Simulation summary

fluorite-type platinum dialuminide (#225), r2SCAN structure
functional: PBEsol
average Fermi velocity: 10.7 ×10⁵ m/s